rev-vdW-DF2 predicts that the elementary step cyclo[CCH₂CH₂CH(O)CHCH₂CH₂CH]* → cyclo[CCH(O)CH₂CH₂CCHCH₂CH₂]* + H* on the Ru(0001) surface (remark: this method missed its lab check) has an activation energy from the adsorbed reactant of 0.26 eV.